First-principles data

We ran HISS on the point defect Co_B in cubic boron arsenide (μ_tot(q = 0) = 2 μB, μ_tot(q = -1) = 3 μB) and found that its mass-weighted displacement ΔQ between the charge states (0/-1) is 0.96 amu^½ Å and its largest displacement of an atom between the charge states (0/-1) is 0.04 Å.
We ran r²SCAN (VASP) on B_Si at the ISF on the (111) plane in silicon (Fd-3m, no. 227) (defect charge 0, associated charge carrier included, high-doping limit) and found that its relaxation volume (far from the fault) is -18.1 Å³.
When one HF molecule in borophosphosilicate glass with three B and two P to 14 Si (modelled as Si28B6P4O75) (at one cell's lowest site, centred 2.52 Å from the nearest atom of the undisturbed glass, closest contact H to O 1.61 Å, at rest) is calculated with r²SCAN+rVV10 (remark: the glass is a bond-switching model; for the intact gas, which may also react with the glass), the harmonic wavenumber of the guest with the glass held still (highest mode) is 3450 cm-1, the harmonic wavenumber of the guest with the glass held still (2nd highest mode) is 760 cm-1, the harmonic wavenumber of the guest with the glass held still (3rd highest mode) is 740 cm-1, the harmonic wavenumber of the guest with the glass held still (4th highest mode) is 200 cm-1, the harmonic wavenumber of the guest with the glass held still (5th highest mode) is 90 cm-1 and the harmonic wavenumber of the guest with the glass held still (6th highest mode) is 40 cm-1.
We ran ωB97M-V with measured sublimation enthalpies on the reaction RuH2(PF3)4(g) + 2 O2(g) → Ru(s) + 4 POF3(g) + H2(g) (remark: this method missed its lab check) and found that its reaction enthalpy at 298 K is -9.63 eV.